formula & space group & functional & V$_{zz}$(Mo) [×10²¹ V/m²] & Mo quadrupolar asymmetry parameter η$_{Q}$ & magnitude of the Mo quadrupole coupling constant [MHz] & highest nuclear quadrupole resonance frequency of molybdenum [MHz] \\
\hline
monoclinic CsTl$_{2}$MoBr$_{6}$ & P2$_{1}$/c, no. 14 & r2SCAN+U+rVV10 & -0.93 & 0.37 & 0.496 & 0.145 \\